Simulation summary

ωB97M-V/SMD//B3LYP-D4 with 12 explicit outer waters run on aqueous [TiO(NH3)(H2O)4]²⁺, octahedral, singlet finished: total intrinsic atomic orbital (IAO) charge on the outer waters = 0.65 e
r2SCAN+rVV10 run on otherwise H-terminated Si(001)-(2×1) with nonrebonded SB steps, reaction SiH2(g) → SiH2* (addition to dangling bonds; the Si atom bridges the two sites) at two neighbouring atoms of a step's edge (bare Si and bare Si), periodic surface cell, 4.73 nm² (remark: not checked against measurements; a structure isn't fully relaxed; its electronic state is in doubt; one of the step's bonds has already formed) finished: energy of adsorption before reaction, with negative values for bound states = -2.73 eV
harmonic transition-state theory on rev-vdW-DF2 run on Mo(NH₂)(HF)F₃* → Mo(NH₂)F₃* + HF* on the Mo/N-terminated β-Mo₂N(001) surface (remark: this method missed its lab check on barriers; a lower minimum than the products' lies just after the saddle) finished: common logarithm of the rate constant of the back reaction in s⁻¹ per site, at 300 °C and unit coverages = 10.3
HSE06 on r2SCAN geometries run on ZnO (P63mc) with In on 6.25% of the Zn sites (2.6×10²¹ cm⁻³), periodic array of neutral dopants, at the undoped r2SCAN lattice, no spin-orbit coupling (remark: not checked against measurements) finished: dopant scattering strength for electrons 1.05 eV from the band edge at scattering vector 0.60 Å⁻¹, as rms matrix element times cell volume = 120 eV Å³
HSE run on zinc-blende GaAs (F-43m), P on Ga's site, charge +1, spin 1/2, about C3v symmetry, nucleus: As with 4 Ga at 2.45 to 2.46 Å, 3.99 Å from the atom with the most spin, mean of 6 alike finished: ⁷⁵As NQCC = 9.59 MHz, EFG asymmetry parameter η = 0.79, integrated spin magnetization in the atom's Voronoi volume = 0.012 electrons, atomic s spin population ρs (PAW sphere) = 0.002 electrons, p contribution to the site's PAW-sphere spin magnetisation = 0.004 electrons
LC-ωPBE-D3(BJ)/SMD//B3LYP-D4 with no outer waters run on aqueous complexation reaction [In(H₂O)₆]³⁺ + I⁻ = [InI(H₂O)₅]²⁺ + H₂O (remark: the same calculation in ωB97M-V/SMD missed its lab check; the method's mean absolute error on like measurements is 8.8 log units) finished: log10 of the association constant at 25 °C = 8.7
rev-vdW-DF2 run on the reaction 1/2 [RhCl(CO)2]2(g) + 1/3 H2(g) → Rh(s) + 2 CO(g) + 2/3 HCl(g) + 1/3 Cl(g) (remark: this method missed its lab check, putting depositions too far uphill) finished: ΔEel for the reaction = 2.35 eV, reaction Gibbs energy at 200 °C with all gaseous species at partial pressures of 1 bar = 0.82 eV, reaction Gibbs energy at 300 °C with all gaseous species at partial pressures of 1 bar = 0.52 eV, reaction Gibbs energy at 400 °C with all gaseous species at partial pressures of 1 bar = 0.23 eV
HSE06 on r2SCAN geometries run on amorphous InGaZnO_x (In/Ga/Zn molar ratio 3/1/2), In atom (neighbours O at 2.14, 2.16, 2.18, 2.19, 2.27 and 2.28 Å; nearest metal Zn at 3.24 Å; 4.91 Å from the defect) at an O vacancy (charge +1; the missing O was bonded to 3 In; nearest metals In at 2.1 Å, In at 2.3 Å, In at 3.0 Å, Zn at 3.4 Å and Zn at 3.4 Å) (remark: a learned potential made the glass; it may ionize in a larger cell; this form is never the stable one in HSE06) finished: s contribution to the local spin moment in the PAW sphere = 0.004 electrons, p spin population ρp inside the atom's PAW sphere = 0.001 electrons, on-site d spin population (PAW sphere) = 0.001 electrons
r2SCAN+rVV10 run on metal-ferroelectric-metal stack of (001)-oriented P4mm KNbO₃ and Pt(001) electrodes at zero bias, 17 cation planes thick, ending in KO, fcc Pt strained to fit the film, abrupt single-domain model (remark: not checked against measurements) finished: out-of-plane electric field Ez inside the film (negative if antiparallel to P) = -2.7 MV/cm
r²SCAN run on zinc blende GaN with Mg on 8.33% of the cation sites and Ti on 8.33% of the cation sites, stress-free, one quasi-random Ga40Mg4Ti4N48 cell (remark: not checked against measurements) finished: lattice parameter a = 4.523 Å
r2SCAN+rVV10 run on Y_Hf–V_O pair at the 180° domain wall lying in the (010) plane of the polar o-phase (Pca2₁) of Hf₀.₅Zr₀.₅O₂, with the tetragonal pattern reversed and the polar layers in register, which is locally Pbca, cations ordered in planes that alternate along c, charge +1, defect at (0, 0, 0) and (0.25, -0.25, -0.25) of the non-polar parent's cell, 3-fold O site, one defect per 53 Å² of wall (remark: not checked against measurements; the defect partly reverses its neighbours; the defect changes its form as the wall passes; a layer can be half reversed, so the wall's places are only nominal; the defect's form is only metastable; uncorrected for its images' field, which can attract the wall) finished: defect–domain-wall binding energy (positive = attractive) = -0.055 eV
transition-state theory on HSE06-D3(BJ)//r2SCAN+rVV10 run on amorphous Si₃N₄ film surface with NH₂ and NH site densities of 4.3 and 4.3 nm⁻², respectively, bis(ethylcyclopentadienyl)ruthenium adsorbed on a full inhibitor layer of butylamine (bound by BuNH2 → C4H11N*; 1.7 per nm²), simulation cell cross-section 1.16 nm² (remark: not checked against measurements; one patch of a glass that a learned potential made; the reference layer relaxed to a lower form; the slab has a lower form; with estimated vibrations) finished: activation energy for molecular desorption from the Arrhenius equation at 250 °C = 0.99 eV, log10 of the first-order rate constant for molecular desorption in s⁻¹ at 150 °C = 6.4, log10 of the first-order rate constant for molecular desorption in s⁻¹ at 250 °C = 8.7, log10 of the first-order rate constant for molecular desorption in s⁻¹ at 350 °C = 10.2
r2SCAN+rVV10 run on layered hexagonal Al₀.₈₃Sc₀.₁₇N alloyed with Ga (50% of the cation sublattice), flat layers imposed, unstressed, disorder represented by a single Ga₂₄Al₁₆Sc₈N₄₈ quasirandom cell finished: mean Bader net atomic charge on gallium = 1.70 e, mean Bader net atomic charge on aluminum = 2.51 e, mean Bader net atomic charge on scandium = 1.89 e, mean Bader net atomic charge on nitrogen = -2.00 e
transition-state theory on r2SCAN+rVV10 run on porous organosilicate glass (SiCOH) with two methyl groups to three Si (modelled as Si27C18O45H54), reaction Si-O + HBr → Si-Br + H-O of one molecule with one Si-O bond, at one 1.61 Å bond picked as typical, with the attacked Si bonded to 4 O, and the leaving O to 2 Si at an angle of 143° to the bond (remark: not checked against measurements; the glass is a bond-switching model; may be several orders of magnitude too high; the highest of 2 saddles; no tunnelling or back reaction) finished: log10 rate coefficient (s⁻¹, molecule already at the bond, 25 °C) = -17.0, base-10 logarithm of the per-bond reaction rate in s⁻¹ under equilibrium with the gas phase (p = 1 bar, T = 25 °C) = -18.0
B2GP-PLYP-D3(BJ)//ωB97X-D3(BJ) run on gas-phase dissociation Hf(NMe2)2(NEtMe) → Hf(NMe2)2 + NEtMe (remark: not checked against measurements) finished: dissociation energy at 0 K = 3.78 eV
LAK ΔSCF on r2SCAN geometries run on amorphous Ta2O5 between TiN(001) electrodes, Ti atom (bonded to 6 N at 2.10 to 2.14 Å; 4.2 Å into the electrode from the electrode's outer plane) in a stack (remark: atoms' shifts narrowly missed their lab check; one small model of the interface) finished: Ti 2p3/2 binding energy relative to the Fermi level, calibrated to one measured line = 454.97 eV, Ti 2p binding energy shift relative to the average peak position in the electrode interior = -0.02 eV